Calculations on ordered Si₀.₅Ge₀.₅ (P3m1) (biaxially strained by +0.75% in the (0001) plane) with DFT-PBEsol yield a lowest optical phonon at the zone centre (negative if imaginary) of 69.21 cm⁻¹.
Calculations on CuPt-ordered In₀.₅Ga₀.₅Sb (under uniaxial strain of -2% in the [112̄0] direction) with PET-OMat-S (machine-learned potential) yield a lowest optical phonon at the zone centre (negative if imaginary) of 30.35 cm⁻¹.
Calculations on tantalum sulfide (Ta₂S₅) (Cmmm) with DFT-PBE yield a lowest optical phonon at the zone centre (negative if imaginary) of -136.3 cm⁻¹.
With DFT-PBE, we obtain for wurtzite BP (P63mc) (+2% biaxial strain in the (0001) plane) a lowest optical phonon at the zone centre (negative if imaginary) of 213.4 cm⁻¹ and a mean electronic relative permittivity of 9.092. In the lab, unstrained BP (zinc-blende, F-43m) shows an electronic permittivity of 8.2.
Calculations on In₂O₃ (diindium trioxide) (R3m) with DFT-r2SCAN yield a lowest optical phonon at the zone centre (negative if imaginary) of 93.84 cm⁻¹.
With RPBE, we obtain for t-zirconium(IV) oxide (under uniaxial strain of +2.4% in the [001] direction) a lowest optical phonon at the zone centre (negative if imaginary) of 50.39 cm⁻¹.
With PET-MAD-S 1.6 (machine-learned potential), we obtain for LiGa₃ intermetallic (Pm3̄m) a lowest optical phonon at the zone centre (negative if imaginary) of 75.31 cm⁻¹.
With DFT-r2SCAN, we obtain for hcp iridium (P6₃/mmc) a lowest optical phonon at the zone centre (negative if imaginary) of 120.2 cm⁻¹.
With MACE-MPA-0 (machine-learned potential), we obtain for Ni₂Cu₃Al₃ intermetallic (P6̄m2) a lowest optical phonon at the zone centre (negative if imaginary) of 29.78 cm⁻¹.
Calculations on ThIr2Si2 (P4/nmm) (+3% biaxial strain in the (001) plane) with DFT-r2SCAN yield a lowest optical phonon at the zone centre (negative if imaginary) of 68.71 cm⁻¹.
Calculations on ordered PtGe₀.₅Si₀.₅ (P4mm) with PET-OMat-S (machine-learned potential) yield a lowest optical phonon at the zone centre (negative if imaginary) of 63.76 cm⁻¹.
Calculations on Ba2PbTi3O9 (Cmm2) with MACE-MPA-0 (machine-learned potential) yield a lowest optical phonon at the zone centre (negative if imaginary) of 51.76 cm⁻¹.